Relaxed structures from a DFT study of interstitial H at the Al core of the 90° Shockley partial in AlAs (F-43m)

They can include metastable forms and reference structures, such as a clean host or a free molecule. Learned potentials proposed many of the starting structures, and made any amorphous part.

The defect in the dipole's cell (Al288As288H, net moment 1 μB), relaxed in r2SCAN:
577
Lattice="19.6482 -19.728 0.0167 22.0094 19.728 -0.0284 0 0 16.0645" pbc="T T T"
Al 22.727 -16.021 0.012
As 22.63 -13.56 0.009
Al 18.004 -12.735 0.009
As 10.985 -10.274 0.019
As 17.976 -10.271 0.008
As 24.896 -10.248 0.003
Al 20.3 -9.452 0.007
As 20.338 -6.99 0.009
As 27.228 -6.998 0.007
Al 15.716 -6.162 0.001
Al 22.658 -6.16 0.007
Al 29.537 -6.205 0.023
Al 8.607 -6.135 0.014
As 8.51 -3.676 0.016
As 15.854 -3.699 -0.002
As 22.783 -3.701 0.01
As 29.595 -3.749 0.02
Al 3.811 -2.864 0.007
Al 18.219 -2.877 0.003
Al 25.103 -2.859 0.001
As 18.583 -0.432 0
Al 1.1 0.418 0.01
Al 7.897 0.403 0.037
As 28.214 2.846 -0.003
As 35.474 2.833 0.004
As 21.199 2.874 0.001
Al 23.534 3.71 0.001
Al 16.71 3.766 0.002
As 30.646 6.096 0.03
As 16.755 6.201 0.006
As 23.638 6.171 0.002
Al 19.057 7.002 0.001
Al 25.969 6.987 0.007
Al 32.98 6.959 -0.003
As 12.153 9.426 -0.01
As 19.067 9.452 0.003
As 25.999 9.452 0
Al 14.457 10.22 0.025
Al 21.369 10.282 -0.005
Al 28.327 10.273 0.008
As 21.324 12.741 -0.013
As 28.297 12.741 -0.009
Al 16.72 13.483 -0.008
Al 23.63 13.566 -0.015
Al 18.887 16.827 -0.026
As 3.438 -0.417 0.072
Al 30.613 3.601 0.081
As 14.43 12.662 0.064
Al 31.907 -3.017 0.199
Al 14.316 0.662 0.164
H 12.736 0.484 0.629
As 32.454 -0.608 0.682
Al 11.323 0.618 1.555
As 34.756 -0.616 1.733
As 12.251 -3.585 1.864
As 28.803 -0.464 1.948
As 10.962 2.989 1.929
As 16.978 -16.843 2.008
Al 19.288 -16.013 2.016
As 19.173 -13.556 2.015
As 26.06 -13.521 1.994
Al 14.473 -12.766 2.017
Al 21.483 -12.734 2.015
As 14.472 -10.282 2.013
As 21.451 -10.276 2.013
As 28.335 -10.272 2
Al 16.81 -9.454 2.018
Al 30.651 -9.519 2.011
Al 9.825 -9.409 2.031
Al 23.757 -9.445 2.015
As 30.642 -7.089 2.015
As 16.854 -6.983 2.023
As 23.789 -6.99 2.014
As 9.837 -6.912 2.021
Al 19.194 -6.167 2.018
Al 26.099 -6.178 2.011
Al 12.187 -6.078 1.954
As 5.029 -3.671 2.024
As 19.326 -3.703 2.026
As 26.193 -3.719 2.008
Al 35.145 -3.043 2.001
Al 21.667 -2.864 2.016
Al 28.502 -2.924 2.017
Al 14.695 -2.846 1.984
As 21.981 -0.412 2.018
Al 17.563 0.411 2.043
Al 24.319 0.434 1.982
Al 39.339 0.434 1.97
As 4.222 2.872 2.001
As 17.771 2.869 2.013
As 24.684 2.882 2.011
Al 34.188 3.579 2.009
Al 20.081 3.705 2.014
Al 27.055 3.685 2.012
Al 6.48 3.762 1.968
Al 13.251 3.806 2.004
As 34.144 6.079 1.998
As 13.292 6.234 2.006
As 20.18 6.163 2.012
As 27.136 6.155 2.016
Al 8.705 7.02 1.962
Al 15.607 6.988 2.017
Al 22.492 6.999 2.011
Al 29.485 6.952 2.041
As 15.612 9.428 2.028
As 29.513 9.442 2.017
As 22.523 9.461 2.006
Al 17.91 10.251 2.013
Al 24.84 10.289 2.006
As 17.87 12.702 2.009
As 24.81 12.754 1.997
Al 20.159 13.545 1.997
Al 27.13 13.591 2.001
As 20.044 16.002 1.981
Al 22.328 16.848 1.98
As 22.003 19.303 1.986
Al 32.932 -6.305 2.111
Al 7.35 -2.795 2.058
As 15.268 -0.434 2.09
Al 4.635 0.426 2.058
As 31.757 2.772 2.137
As 32.888 -3.871 2.236
As 7.019 -0.344 2.185
Al 31.051 0.398 2.424
As 11.809 -0.41 3.733
Al 11.181 -2.799 3.936
As 38.126 -0.424 3.909
Al 27.701 0.409 3.921
Al 35.744 0.413 3.854
As 20.441 -16.851 4.022
Al 22.739 -16.021 4.029
As 15.675 -13.566 4.019
As 22.627 -13.566 4.024
Al 18.002 -12.741 4.021
Al 24.923 -12.737 4.019
As 10.989 -10.278 4.032
As 17.979 -10.278 4.021
As 24.883 -10.288 4.02
Al 20.302 -9.456 4.021
Al 27.186 -9.489 4.013
Al 13.313 -9.408 4.014
As 27.184 -7.052 4.02
As 20.344 -6.995 4.021
As 13.335 -6.915 3.996
Al 29.5 -6.336 4.024
Al 22.662 -6.162 4.02
Al 15.695 -6.13 4.027
Al 8.68 -6.018 4.034
As 29.486 -3.92 4.009
As 36.286 -3.774 4.028
As 15.798 -3.657 4.039
As 22.788 -3.703 4.02
As 8.704 -3.497 4.039
Al 3.793 -2.874 4.024
Al 18.188 -2.862 4.032
Al 25.108 -2.875 4.014
As 3.446 -0.421 4.022
As 25.391 -0.419 4
Al 1.127 0.424 4
As 28.208 2.839 4.041
As 14.333 2.88 3.987
As 21.206 2.876 4.024
As 35.452 2.856 3.994
As 7.556 3.016 4.002
Al 16.64 3.695 4.018
Al 23.538 3.716 4.018
Al 37.792 3.699 3.98
Al 9.846 3.806 3.985
As 16.726 6.148 4.022
As 9.853 6.243 3.966
As 23.647 6.18 4.018
Al 12.153 7.022 4.015
Al 19.032 6.974 4.019
Al 25.979 7.004 4.019
Al 32.987 6.955 4.013
As 19.057 9.428 4.016
As 12.149 9.454 4.018
As 26.021 9.477 4.013
Al 14.465 10.207 4.042
Al 21.358 10.268 4.014
Al 28.354 10.316 4.017
As 21.318 12.727 4.005
As 28.358 12.805 4.005
Al 16.722 13.498 4.022
Al 23.622 13.557 4.003
As 23.501 16.015 3.99
Al 18.882 16.85 3.975
As 18.561 -0.417 4.096
Al 14.1 0.423 4.059
Al 20.901 0.424 4.051
Al 30.619 3.619 4.135
As 30.646 6.105 4.073
As 14.45 12.64 4.076
Al 31.701 -3.049 4.24
Al 8.032 0.618 4.283
As 31.185 -0.629 4.758
Al 10.348 0.615 5.412
As 28.892 -0.615 5.799
As 34.83 -0.482 5.894
Al 39.301 0.42 5.93
As 10.979 2.942 5.949
As 16.956 -16.853 6.019
Al 19.275 -16.025 6.029
As 19.164 -13.565 6.032
As 26.06 -13.521 6.042
Al 14.51 -12.725 6.029
Al 21.477 -12.743 6.033
As 14.491 -10.253 6.019
As 21.444 -10.283 6.032
As 28.337 -10.27 6.023
Al 23.75 -9.455 6.027
Al 30.647 -9.498 6.047
Al 9.828 -9.408 6.04
Al 16.825 -9.441 6.027
As 16.868 -6.977 6.022
As 23.777 -7.002 6.03
As 9.838 -6.913 6.038
Al 19.206 -6.163 6.029
Al 26.088 -6.208 6.031
Al 12.186 -6.07 6.024
As 26.162 -3.757 6.031
As 5.007 -3.703 6.023
As 19.343 -3.705 6.028
As 12.245 -3.577 6.029
Al 28.475 -3.035 6.012
Al 21.684 -2.866 6.032
Al 35.128 -2.947 6.016
Al 7.316 -2.811 6.036
As 22.035 -0.417 6.039
Al 24.359 0.44 6.027
As 4.213 2.877 6.027
As 17.748 2.864 6.03
As 24.68 2.889 6.03
Al 13.263 3.741 6.003
Al 20.066 3.697 6.028
Al 27.037 3.702 6.028
Al 34.273 3.691 6.039
Al 6.481 3.761 6.038
As 13.289 6.187 6.008
As 20.173 6.158 6.028
As 27.132 6.168 6.032
As 34.196 6.159 6.019
Al 8.71 7.016 5.989
Al 15.597 6.972 6.032
Al 22.488 6.992 6.025
As 15.612 9.413 6.045
As 22.519 9.453 6.022
As 29.509 9.464 6.031
Al 17.911 10.238 6.024
Al 24.837 10.277 6.021
As 17.879 12.687 6.018
As 24.801 12.739 6.011
Al 20.16 13.552 6.009
Al 27.12 13.568 6.009
As 20.042 16.015 5.987
Al 22.328 16.857 5.994
As 22.007 19.316 5.972
As 30.64 -7.063 6.054
Al 32.945 -6.304 6.095
Al 14.659 -2.8 6.067
As 6.747 -0.411 6.111
Al 4.473 0.417 6.067
Al 17.374 0.42 6.087
Al 29.475 6.983 6.057
As 32.913 -3.868 6.162
As 14.984 -0.351 6.193
As 31.944 2.829 6.15
Al 32.608 0.444 6.424
As 10.216 -0.406 7.695
Al 10.831 -2.789 7.942
Al 35.96 0.391 7.874
As 20.43 -16.853 8.04
Al 22.727 -16.02 8.047
As 15.679 -13.558 8.04
As 22.63 -13.559 8.042
Al 18.004 -12.734 8.042
Al 24.918 -12.695 8.037
As 17.978 -10.269 8.04
As 24.897 -10.247 8.037
Al 13.323 -9.43 8.032
Al 20.302 -9.449 8.04
Al 27.207 -9.447 8.031
As 13.366 -6.953 8.011
As 20.344 -6.987 8.041
As 27.231 -6.995 8.042
Al 15.717 -6.151 8.033
Al 22.666 -6.157 8.042
Al 8.608 -6.129 8.05
As 36.285 -3.8 8.003
As 15.852 -3.692 8.029
As 22.802 -3.695 8.041
Al 3.812 -2.863 8.041
Al 18.216 -2.871 8.039
Al 25.131 -2.862 8.041
As 18.588 -0.429 8.031
As 25.569 -0.416 7.97
As 38.268 -0.435 7.968
Al 1.099 0.418 8.044
Al 20.911 0.423 8.029
Al 27.959 0.413 7.958
As 35.473 2.829 8.03
As 7.624 2.88 8.016
As 21.202 2.876 8.036
As 28.247 2.86 8.011
As 14.406 3.015 8.024
Al 23.535 3.713 8.039
Al 37.794 3.706 8.012
Al 9.875 3.775 7.963
Al 16.691 3.762 8.038
As 9.851 6.215 7.989
As 16.756 6.201 8.042
As 23.639 6.173 8.037
Al 12.155 6.993 8.018
Al 19.054 7.006 8.037
Al 25.971 6.986 8.043
Al 32.989 6.97 8.031
As 12.151 9.429 8.028
As 19.068 9.455 8.037
As 26.001 9.451 8.034
Al 21.369 10.285 8.029
Al 28.328 10.276 8.042
As 21.324 12.744 8.021
As 28.298 12.743 8.025
Al 16.722 13.481 8.019
Al 23.631 13.568 8.019
As 23.512 16.027 8.005
Al 18.887 16.829 7.998
As 10.989 -10.266 8.052
Al 29.542 -6.209 8.06
As 8.515 -3.671 8.052
As 29.606 -3.745 8.058
As 3.438 -0.416 8.106
Al 7.924 0.406 8.079
Al 30.64 3.636 8.113
As 30.652 6.12 8.06
Al 14.46 10.208 8.052
As 14.437 12.646 8.084
Al 31.929 -3.03 8.227
Al 13.968 0.619 8.29
As 32.495 -0.621 8.682
Al 11.645 0.612 9.403
As 34.773 -0.624 9.762
As 12.256 -3.576 9.893
As 16.973 -16.844 10.041
Al 19.285 -16.014 10.048
As 19.172 -13.556 10.048
As 26.063 -13.522 10.027
Al 14.477 -12.761 10.05
Al 21.483 -12.733 10.048
As 14.476 -10.277 10.046
As 21.453 -10.274 10.046
As 28.334 -10.27 10.035
Al 30.646 -9.51 10.049
Al 16.813 -9.45 10.049
Al 23.76 -9.44 10.048
As 23.796 -6.984 10.048
Al 26.107 -6.167 10.049
Al 12.189 -6.064 9.987
As 26.218 -3.708 10.049
Al 35.156 -3.053 10.027
Al 21.684 -2.859 10.047
Al 14.699 -2.821 10.017
As 28.876 -0.452 10.021
As 22.045 -0.41 10.027
Al 24.407 0.423 9.998
Al 39.32 0.431 9.996
As 4.223 2.871 10.033
As 10.966 2.937 9.96
As 17.773 2.87 10.042
As 24.704 2.877 10.034
Al 34.192 3.586 10.04
Al 20.079 3.707 10.046
Al 6.483 3.759 9.999
Al 13.23 3.805 10.002
As 27.145 6.145 10.044
As 34.152 6.086 10.029
As 13.295 6.236 10.04
As 20.181 6.166 10.044
Al 8.709 7.02 9.994
Al 15.605 6.992 10.048
Al 22.493 7 10.045
As 22.523 9.462 10.039
Al 17.908 10.255 10.045
Al 24.841 10.289 10.04
As 17.867 12.707 10.041
As 24.81 12.755 10.03
Al 20.156 13.548 10.029
Al 27.13 13.592 10.035
As 20.038 16.006 10.012
Al 22.323 16.85 10.011
As 21.991 19.304 10.014
Al 9.828 -9.404 10.065
As 30.636 -7.079 10.06
As 16.859 -6.979 10.052
As 9.841 -6.908 10.054
Al 32.941 -6.332 10.13
Al 19.199 -6.162 10.05
As 5.03 -3.671 10.057
As 19.339 -3.699 10.054
Al 28.534 -2.908 10.073
Al 7.353 -2.793 10.093
As 15.276 -0.425 10.086
Al 4.64 0.426 10.09
Al 17.55 0.412 10.062
Al 27.076 3.671 10.053
Al 29.49 6.956 10.079
As 15.613 9.431 10.062
As 29.516 9.445 10.05
As 32.916 -3.913 10.238
As 7.022 -0.344 10.218
As 31.772 2.796 10.154
Al 31.16 0.405 10.432
As 11.791 -0.386 11.723
As 38.118 -0.423 11.943
Al 35.727 0.404 11.907
Al 24.925 -12.733 12.05
Al 27.19 -9.474 12.047
Al 13.314 -9.406 12.046
As 13.336 -6.912 12.026
Al 11.195 -2.763 11.961
As 3.441 -0.421 12.05
As 25.445 -0.417 12.035
Al 1.12 0.424 12.029
Al 14.087 0.407 12.037
As 14.329 2.87 11.993
As 21.216 2.876 12.048
As 35.444 2.851 12.029
As 7.561 3.013 12.033
Al 16.631 3.693 12.037
Al 23.551 3.708 12.046
Al 37.783 3.694 12.014
Al 9.857 3.795 11.981
As 9.855 6.237 11.996
As 23.653 6.174 12.046
Al 12.152 7.025 12.04
Al 19.03 6.975 12.049
Al 25.985 6.998 12.048
Al 32.988 6.954 12.046
As 19.055 9.43 12.048
As 26.024 9.473 12.043
Al 21.357 10.27 12.046
As 21.314 12.729 12.037
As 28.36 12.805 12.037
Al 23.62 13.558 12.034
As 23.496 16.016 12.021
Al 18.877 16.852 12.009
As 20.44 -16.85 12.054
Al 22.739 -16.02 12.059
As 15.674 -13.569 12.052
As 22.629 -13.563 12.056
Al 18.001 -12.742 12.054
As 10.991 -10.279 12.065
As 17.98 -10.278 12.053
As 24.888 -10.281 12.053
Al 20.303 -9.454 12.054
As 20.348 -6.993 12.053
As 27.194 -7.035 12.057
Al 29.503 -6.283 12.067
Al 22.666 -6.157 12.054
Al 15.698 -6.132 12.057
Al 8.682 -6.013 12.065
As 29.519 -3.863 12.076
As 36.282 -3.773 12.067
As 15.804 -3.663 12.063
As 22.8 -3.699 12.052
As 8.712 -3.494 12.07
Al 3.789 -2.874 12.054
Al 18.193 -2.861 12.056
Al 25.125 -2.865 12.059
As 18.599 -0.42 12.094
Al 20.938 0.421 12.058
Al 27.789 0.376 12.066
As 28.221 2.832 12.079
As 16.725 6.148 12.052
As 30.651 6.1 12.106
As 12.148 9.457 12.052
Al 14.464 10.211 12.077
Al 28.355 10.316 12.05
As 14.446 12.642 12.114
Al 16.718 13.501 12.056
Al 31.773 -3.028 12.226
Al 30.624 3.608 12.169
Al 8.038 0.615 12.31
As 31.465 -0.643 12.594
Al 10.362 0.622 13.419
As 14.489 -10.257 14.05
As 28.943 -0.528 13.995
As 34.875 -0.477 13.981
Al 24.357 0.431 14.049
Al 39.296 0.418 13.965
As 10.975 2.947 13.972
Al 13.256 3.741 13.989
As 13.291 6.186 14.035
Al 8.709 7.019 14.012
As 24.799 12.737 14.041
Al 20.157 13.553 14.042
Al 27.118 13.566 14.039
As 20.037 16.016 14.022
Al 22.324 16.857 14.027
As 22.004 19.316 14.004
As 16.953 -16.854 14.053
Al 19.272 -16.026 14.06
As 19.164 -13.565 14.064
As 26.06 -13.52 14.073
Al 14.506 -12.73 14.06
Al 21.476 -12.741 14.064
As 21.445 -10.281 14.064
As 28.338 -10.268 14.054
Al 30.646 -9.489 14.076
Al 9.827 -9.411 14.071
Al 16.823 -9.445 14.059
Al 23.752 -9.449 14.058
As 30.641 -7.055 14.085
As 16.867 -6.981 14.054
As 23.782 -6.995 14.064
As 9.839 -6.915 14.069
Al 32.943 -6.287 14.134
Al 19.204 -6.165 14.059
Al 26.092 -6.185 14.066
Al 12.185 -6.07 14.055
As 5.003 -3.705 14.054
As 19.341 -3.706 14.055
As 26.186 -3.739 14.073
As 12.242 -3.574 14.058
Al 21.683 -2.867 14.058
Al 28.483 -2.911 14.063
Al 35.131 -2.941 14.063
Al 7.314 -2.819 14.057
Al 14.664 -2.833 14.094
As 6.742 -0.418 14.132
As 15.05 -0.382 14.147
As 22.032 -0.42 14.064
Al 4.469 0.416 14.095
Al 17.437 0.418 14.083
As 4.213 2.877 14.058
As 17.75 2.868 14.052
As 24.685 2.883 14.06
Al 20.073 3.696 14.051
Al 27.044 3.699 14.063
Al 34.259 3.678 14.075
Al 6.481 3.762 14.062
As 34.192 6.149 14.053
As 20.176 6.157 14.055
As 27.132 6.167 14.063
Al 15.597 6.976 14.059
Al 22.491 6.989 14.053
Al 29.477 6.974 14.09
As 15.61 9.418 14.082
As 22.519 9.451 14.051
As 29.51 9.458 14.064
Al 17.909 10.24 14.057
Al 24.837 10.275 14.05
As 17.875 12.688 14.053
As 32.913 -3.854 14.202
As 31.934 2.804 14.187
Al 32.616 0.415 14.42
As 10.201 -0.411 15.734
Al 35.988 0.402 15.937
As 13.363 -6.959 16.041
As 36.283 -3.8 16.049
Al 10.828 -2.806 15.978
As 38.287 -0.436 16.017
Al 27.821 0.396 15.957
As 7.618 2.879 16.046
As 14.396 3.056 16.049
Al 37.794 3.708 16.046
Al 9.86 3.785 15.967
As 9.848 6.221 16.018
Al 12.155 6.99 16.041
As 23.512 16.026 16.036
As 20.43 -16.854 16.071
As 15.678 -13.557 16.072
Al 24.917 -12.695 16.066
Al 13.32 -9.437 16.063
Al 27.205 -9.447 16.061
As 25.456 -0.412 16.054
Al 20.906 0.422 16.056
